Simulation summary

compound & symmetry & theory & remark & energy of mixing from GeC and SiC in the Fm-3m structure [meV/atom] \\
\hline
SiGe3C4 & Pm-3m & GFN1-xTB (tight binding) & doubtful: the cell and its end members may not have kept one structure & -32.86 \\